DFT results

CuRuAl2 in P4/mmm, 4 + 4 superlattice
functional: PET-OMat-S (machine-learned potential)
volume: 13.4 Å³/atom

Hf4Os2Al3In3 in P-6m2, 1 + 1 superlattice
functional: DFT-PBEsol
density of states within about 0.4 eV of the Fermi level: 0.651 states/eV per atom
shear modulus (Hill average): 81.50 GPa
Young's modulus (Hill average): 207.2 GPa
Poisson's ratio (Hill average): 0.271
longitudinal speed of sound in a polycrystal: 4.717 km/s
transverse speed of sound in a polycrystal: 2.642 km/s

Fe2C in Pnnm, No. 58
functional: PET-OMat-S (machine-learned potential)
formation energy: 0.01 eV/atom
experimental value: Fe2C (phase not stated): formation enthalpy 20.6 kJ/mol (298 K)

NbWIr6 in P-6m2, No. 187, m/n superlattice, m = 1, n = 1
functional: DFT (LDA)
density of states within about 0.4 eV of the Fermi level: 0.480 states/eV per atom

ordered Hg0.5Cd0.5S0.5Te0.5 in R3m, No. 160
functional: DFT (r2SCAN)
formation energy: -0.39 eV/atom

ordered BaCuAs0.5Sb0.5 in Pmma, No. 51
functional: PET-OMat-S (machine-learned potential)
bulk modulus: 49 GPa

Ti4Fe2IrRh in P4/mmm, No. 123, m/n superlattice, m = 1, n = 1
functional: optPBE-vdW
magnetic moment: 0.18 μB/atom

ScSe2 in P4/nmm
functional: PET-OMat-S (machine-learned potential)
volume: 20.6 Å³/atom

LaFePdSb2 in P4/nmm, No. 129
functional: WC
density of states within about 0.4 eV of the Fermi level: 0.895 states/eV per atom

Rh2PtTi2Al2 in P2_1/m, No. 11, m/n superlattice, m = 2, n = 2
functional: DFT-PBEsol
volume: 15.4 Å³/atom

In4HgSeTeS in P2/m, No. 10, m/n superlattice, m = 3, n = 3
functional: PET-MAD-S 1.6 (machine-learned potential)
formation energy: -0.38 eV/atom

HfGa2 in P6/mmm
functional: DFT-PBEsol
formation energy: -0.38 eV/atom

ordered RbIn0.5Ga0.5AsH in P3m1, No. 156, m/n superlattice, m = 1, n = 1
functional: PBE0
theoretical band gap: 1.68 eV

Au4TiCu in Amm2, 1 + 1 superlattice
functional: DFT (r2SCAN)
magnetic moment: 0.15 μB/atom

ScPtPdZn in I-4m2, No. 119
functional: MACE-MPA-0 (machine-learned potential)
elastic constant C44: 76.70 GPa
Poisson's ratio (Hill average): 0.339
longitudinal speed of sound in a polycrystal: 4.454 km/s
transverse speed of sound in a polycrystal: 2.198 km/s
elastic Debye temperature: 290.8 K

CaNiPdGeSi in Pma2, 2 + 2 superlattice
functional: PBEsol+DMFT
largest lasting moment of a d shell in the paramagnet: 0.046 μB
largest instantaneous moment of a d shell: 0.965 μB
mass enhancement of the quasiparticles: 1.077